DFT results

Sn₂Ge₃ (Cm, No. 8), Al-for-Ge substitution (site 6 of 6), 1 in every 18 substituted / GGA-PBEsol / density of states within about 0.4 eV of the Fermi level: 0.130 states/eV per atom
LiGeTaO5 (C2/c), neutral Ta-on-Ge antisite, 32-atom cell / LAK / net spin moment of the cell: 1 μB / largest spin moment on one atom: 0.334 μB
NiCu2Al (P3m1) / EAM (force field) / volume: 12.6 Å³/atom
Ti₃AlC₂ (P6₃/mmc, No. 194), P-for-C substitution, x_P = 8.33% / r²SCAN / density of states within about 0.4 eV of the Fermi level: 0.325 states/eV per atom
PdS₂ (Pbca, No. 61), neutral Pd interstitial, S-rich limit, 24-atom supercell / LDA / defect formation energy: 2.37 eV
Al2SeS, sheet / PET-OMat-S (machine-learned potential) / mean in-plane Young's modulus of the sheet: 69.85 N/m
RuSeTe (Pmn2₁, No. 31), (100) surface plane, d_slab = 9.9 Å / BLYP / ionization energy: 4.68 eV
NbSi2, (0001) film, about 9 Å thick, with Ti for the outermost Nb / GGA-PBEsol / work function: 3.93 eV
GeSi₂C₂Sn (P3m1, No. 156), N-for-C substitution (site 4 of 4), 1 in every 12 substituted / r²SCAN / density of states within about 0.4 eV of the Fermi level: 0.157 states/eV per atom
HfSSe (P3m1, No. 156), atomically thin sheet, 2 monolayers / r²SCAN / hole mass (harmonic mean over directions): 0.230 m_e
Zr₃HfSe₈ (Pmm2, No. 25) / LDA / theoretical smallest direct gap: 0.700 eV
Th2GaH4 (I4/mcm), Sn substituting for Ga, 1 in 6 / GGA-PBEsol (remark: doubtful: the average over energy may be far from the value at the Fermi level itself, and can even change the other way) / density of states within about 0.4 eV of the Fermi level: 0.285 states/eV per atom
Sn₃PbS₄ (Pm-3m, No. 221) / GGA-PBEsol / density: 5.971 g/cm³ / mean distance to the nearest neighbour: 2.886 Å / lattice constant a: 5.772 Å / mean distance from Pb to its 6 nearest neighbours: 2.886 Å / mean distance from Sn to its 6 nearest neighbours: 2.886 Å
NaLi₇O₄ (P-43m, No. 215), Co-for-Na substitution, 1 in every 4 substituted / GGA-PBE / net spin moment of the cell: 2 μB / largest spin moment on one atom: 1.795 μB
diamond-cubic Ge, (311) surface plane, H-passivated thin film, t = 8.7 Å / GGA-PBEsol / electron affinity: 3.60 eV
In₃GaN₄ (P-43m, No. 215) / SevenNet-l3i5+D3(BJ) (machine-learned potential) / transverse speed of sound in a polycrystal: 2.891 km/s / elastic Debye temperature: 394.4 K
2H-AlN, (10-10) surface plane, d_slab = 8.1 Å / RPBE / theoretical smallest direct gap: 2.650 eV; vs measured: bulk AlN (adamantine, P63mc): band gap = 6.2 eV (300 K)
MnFeNi (P3m1), (11-20) surface, 6.1 Å film / r²SCAN (remark: doubtful) / density of states within about 0.2 eV of the Fermi level: 1.468 states/eV per atom
AlB₅N₆ (R3, No. 146), neutral N vacancy (site 1 of 4), calculated in a cell of 48 atoms / PW91 / net spin moment of the cell: 1 μB / largest spin moment on one atom: 0.144 μB
LaNiBP (P4/nmm, No. 129) / GGA-PBE (remark: doubtful: it includes the strain energy of another functional's geometry) / energy of formation: -0.72 eV/atom
Mg2Zn2S3Se (P3m1), (11-20) surface, 3.9 Å film / GGA-PBEsol / ionization energy: 6.26 eV
zinc-blende GaBi (F-43m) / PBE+D3 / density of states within about 0.4 eV of the Fermi level: 0.128 states/eV per atom
GeSi₂ (P3m1, No. 156), In-for-Ge substitution (site 2 of 2), 1 in every 8 substituted / GGA-PBE / lattice constant a: 3.944 Å / lattice constant c: 9.718 Å / mean distance from the doped site to its 4 nearest neighbours: 2.550 Å / change in volume per atom: 2.003 %
Sc₃In₂Ga₃BAl₃N₁₂ (P3, No. 143) / PET-OMat-S (machine-learned potential) / volume: 12.2 Å³/atom